Calculated properties

formula  space group  system  theory  result
GaAlBi2  R3m  Te substituting for Bi (next to 3 Al and 1 Ga), 1 in 14  MS2  electronic density of states near the Fermi level (within about 0.4 eV) 0.133 states/eV per atom
Ga7P2Sb5  Cm  Si_Ga defect (site 1 of 7), 1 in 21  DFT-r2SCAN  substitution energy E_sub 1.2 eV